Computed values

compound, case, functional, remark, result
"(101̄0) surface of fluorinated wurtzite-type ZnO, 11.9 F atoms/nm²", "ligand transfer F* + Al(C2H5)3 → C2H5* + AlF(C2H5)2, which hands C2H5 to a top Zn atom (originally bonded to 4 F and 1 O), 1.34 nm² surface cell", rev-vdW-DF2//r²SCAN+rVV10, "not checked against measurements; the surface is metastable, as it has a lower form", "most strongly bound state energy found, relative to the isolated reactants -2.21 eV; reaction energy from the most stable bound state found to the separated products 1.49 eV"
"fluorinated monoclinic ZrO2(-111), with 18.0 F per nm²", "ligand transfer F* + AlCl(CH3)2 → Cl* + AlF(CH3)2, which hands Cl to a top Zr atom (originally bonded to 5 F and 3 O; already with 2 Cl in place of as many F), 1.33 nm² cell", rev-vdW-DF2//r²SCAN+rVV10, "not checked against measurements; the starting surface has a lower form; the surface is metastable, as it has a lower form", "most strongly bound state energy found, relative to the isolated reactants -1.46 eV"